Calculated properties

A silver dopant on a copper site (Ag_{Cu}) (site 1 of 4) in rhombohedral Cu4Ni3 [R3m] (with 25% silver) was studied in TM, where its electronic density of states near the Fermi level (within about 0.4 eV) equals 0.836 states/eV per atom, its spin polarization near the Fermi level equals -42.16 %, its cell spin magnetic moment equals 1.309 μB and its highest spin magnetic moment among all atomic sites equals 0.615 μB.
Within optB88-vdW, tetragonal H2Hf2Pd [I4/mmm] is found to have an electronic density of states near the Fermi level (within about 0.4 eV) of 0.611 states/eV per atom.